Calculated properties

Formula, System, Functional, Remark, Result
gaseous PtBr3, name: platinum tribromide, G0W0@ωB97X-D3(BJ)//ωB97X-D3(BJ), not checked against measurements, "binding energy of occupied level 13, counted from the highest, with levels of like energy grouped 12.1 eV; binding energy of occupied level 14, counted from the highest, with levels of like energy grouped 12.6 eV; binding energy of occupied level 15, counted from the highest, with levels of like energy grouped 13.6 eV; binding energy of occupied level 16, counted from the highest, with levels of like energy grouped 13.6 eV; binding energy of occupied level 17, counted from the highest, with levels of like energy grouped 14.0 eV; binding energy of occupied level 18, counted from the highest, with levels of like energy grouped 14.7 eV"
gaseous HfEtCl2, name: dichloro(ethyl)hafnium, G0W0@ωB97X-D3(BJ)//ωB97X-D3(BJ), not checked against measurements, "binding energy of occupied level 13, counted from the highest, with levels of like energy grouped 24.5 eV"
gaseous CrCp(OH), name: (cyclopentadienyl)(hydroxo)chromium, G0W0@ωB97X-D3(BJ)//ωB97X-D3(BJ), not checked against measurements, "binding energy of occupied level 13, counted from the highest, with levels of like energy grouped 17.7 eV; binding energy of occupied level 14, counted from the highest, with levels of like energy grouped 18.2 eV; binding energy of occupied level 15, counted from the highest, with levels of like energy grouped 22.7 eV; binding energy of occupied level 16, counted from the highest, with levels of like energy grouped 27.2 eV; binding energy of occupied level 17, counted from the highest, with levels of like energy grouped 29.0 eV"
gaseous NiCl2(thf), name: dichloro(tetrahydrofuran)nickel, G0W0@ωB97X-D3(BJ)//ωB97X-D3(BJ), not checked against measurements, "binding energy of occupied level 13, counted from the highest, with levels of like energy grouped 12.2 eV; binding energy of occupied level 14, counted from the highest, with levels of like energy grouped 13.1 eV; binding energy of occupied level 15, counted from the highest, with levels of like energy grouped 13.2 eV; binding energy of occupied level 16, counted from the highest, with levels of like energy grouped 13.3 eV; binding energy of occupied level 17, counted from the highest, with levels of like energy grouped 13.3 eV; binding energy of occupied level 18, counted from the highest, with levels of like energy grouped 13.5 eV"